* cubic Y2O3 (space group Ia-3), Al on Y's site next to interstitial H, charge +2, spin 1/2, on the Y site with 6 O at a mean 2.28 Å, about C1 symmetry, nucleus: Y with 6 O at 2.19 to 2.41 Å, 2.32 Å from the atom with the most spin: HSE06 (remark: the isotropic part lacks core polarization) isotropic part of the ⁸⁹Y hyperfine tensor 5.43 MHz, A_dip(⁸⁹Y) (A∥ = A_iso + 2A_dip) 0.22 MHz
* amorphous In-Ga mixed oxide with a molar In-to-Ga ratio of 1:1, metal with a share of the trapped electrons at an O vacancy (charge 0): LAK on r2SCAN geometries (remark: such values missed their lab check, which had only other elements; a learned potential made the glass; some sites may ionize in a larger cell; some sites aren't minima in HSE06; some sites include a lasting rearrangement of the glass) 7-site mean of the magnitude of C_Q = eQV_zz/h for In-115 bound to 5 O 205 MHz